Calculated properties

formula & system & theory & remark & photon energy at which the O K-edge absorption cross section first reaches 0.25 Mb [eV] & O K-edge XAS intensity-weighted average energy (IWAE, 528–548 eV) [eV] & oxygen K-edge absorption peak energy (1st of 3 peaks) [eV] & hν at the 2nd of 3 O K-edge absorption maxima [eV] & position of the 3rd of 3 oxygen K-edge X-ray absorption peaks [eV] \\
\hline
InGaZnO4 (amorphous) & O atom (neighbours Ga at 1.87 Å (which has 4 O), Zn at 1.94 Å (5 O), Zn at 2.07 Å (4 O)), defect-free, quenched sample 5, 1 eV broadening, energy scale calibrated to ZnO's measured peak & r²SCAN with half a core hole & such values missed their lab check; a learned potential made the glass & 531.85 & 538.92 & 534.6 & 540.8 & 544.8 \\